Relaxed structures from a DFT study of the reaction Si3H8* → SiH3SiH2* + SiH3* on Si-terminated C54-TiSi2(111) precovered with 4.4 CH3CH(CH3)O per nm²

They can include metastable forms and reference structures, such as a clean host or a free molecule. Learned potentials proposed many of the starting structures, and made any amorphous part.

A slab (C18H42O6Si48Ti24), relaxed in rev-vdW-DF2 with the first 30 atoms held:
138
Lattice="11.8869 0 0 -3.2621 11.4608 0 0 0 25" pbc="T T F"
Si 0.07 2.651 6
Si 6.014 2.651 6
Si 2.945 6.471 6
Si 8.889 6.471 6
Si -0.123 10.292 6
Si 5.82 10.292 6
Si 3.042 1.896 6.934
Si 8.986 1.896 6.934
Si -0.026 5.716 6.934
Si 5.917 5.716 6.934
Si 2.849 9.536 6.934
Si 8.792 9.536 6.934
Ti 5.072 0.384 7.256
Ti 11.016 0.384 7.256
Ti 2.004 4.204 7.256
Ti 7.947 4.204 7.256
Ti -1.065 8.024 7.256
Ti 4.879 8.024 7.256
Ti -0.968 3.448 8.19
Ti 4.975 3.448 8.19
Ti 1.907 7.269 8.19
Ti 7.85 7.269 8.19
Ti -1.162 11.089 8.19
Ti 4.782 11.089 8.19
Si 1.062 1.936 8.512
Si 7.005 1.936 8.512
Si 3.937 5.757 8.512
Si 9.88 5.757 8.512
Si 0.868 9.577 8.512
Si 6.812 9.577 8.512
Si 9.918 1.205 9.441
Si 3.819 8.842 9.427
Si 3.989 1.182 9.455
Si 0.931 5.04 9.451
Si 6.888 5.032 9.45
Si -2.128 8.849 9.46
Si 2.924 3.445 9.7
Si 8.868 3.456 9.7
Si -0.162 7.289 9.748
Si 5.814 7.27 9.718
Si 8.662 11.098 9.701
Si 2.714 11.096 9.753
Si -0.082 2.716 10.506
Si 5.881 2.685 10.512
Si 2.868 6.5 10.575
Si 8.778 6.555 10.607
Si 5.681 10.344 10.576
Si -0.203 10.333 10.802
Ti 1.951 1.216 11.025
Ti 1.867 8.786 11.023
Ti 7.926 1.176 11.12
Ti -1.066 5.031 11.141
Ti 4.902 4.995 11.149
Ti 7.757 8.866 11.123
Ti 7.81 4.229 11.841
Ti 10.846 0.397 11.87
Ti 1.893 4.233 11.867
Ti 4.766 7.998 11.887
Ti 4.896 0.341 12.056
Ti -1.163 7.993 12.092
Si 3.832 2.703 12.181
Si 9.781 2.724 12.196
Si 0.972 6.561 12.192
Si 3.771 10.319 12.231
Si 6.898 6.578 12.262
Si -2.169 10.459 12.251
Si 0.231 2.565 12.836
Si 6.164 2.574 12.842
Si 3.264 6.233 13.139
Si 6.089 10.065 13.119
Si 9.199 6.078 13.157
Si -0.839 10.348 14.15
O 0.697 11.148 14.088
O -0.627 8.662 14.181
H 8.911 3.618 14.563
H 11.475 0.471 14.708
H 6.532 0.661 14.744
H 1.936 8.494 14.692
O 9.414 5.624 14.767
O 3.461 6.043 14.802
H -0.009 6.809 14.757
O 6.346 9.898 14.77
H 1.11 4.721 14.935
H 3.528 3.992 14.969
H 6.414 7.184 14.969
H 4.648 2.295 15.111
C -0.046 7.8 15.237
H 3.064 10.418 15.222
H 6.879 4.859 15.269
H 4.627 8.844 15.293
C 4.515 0.151 15.399
C 8.99 4.383 15.367
C 2.755 11.447 15.443
H 3.008 1.704 15.526
C 3.19 4.854 15.571
C 1.35 8.267 15.594
O -1.355 10.856 15.629
C 4.082 1.567 15.709
C 5.632 9.067 15.707
C 11.679 0.564 15.784
H -0.869 3.806 15.837
C 1.705 4.68 15.86
C 6.38 7.762 15.903
H 0.331 1.509 15.958
C 7.624 4.539 16.012
H 8.722 9.909 16.043
H -1.992 7.505 16.148
H 1.884 7.478 16.137
H 7.415 7.96 16.227
H 1.309 9.15 16.245
H 0.804 10.955 16.153
H 10.707 0.603 16.297
H 1.534 3.697 16.326
C -2.644 10.854 16.281
H 7.294 3.574 16.433
C 10.056 3.937 16.351
C -0.963 7.739 16.445
H 6.351 0.238 16.463
H 1.338 5.45 16.556
H 5.071 4.968 16.654
H 5.881 7.149 16.666
H 4.283 1.773 16.773
H 9.774 2.977 16.809
H 7.661 5.283 16.823
H 5.106 10.846 16.839
C 3.995 4.936 16.859
H -0.928 8.682 17.002
C 5.496 9.835 17.015
H -0.616 6.933 17.11
H 10.181 4.683 17.151
H 3.716 5.847 17.414
H 3.785 4.067 17.5
H 6.476 9.922 17.509
H 4.813 9.308 17.7
C -2.392 10.962 17.779
H 1.409 0.437 17.998
H -1.796 10.122 18.158
H 8.54 10.979 18.324
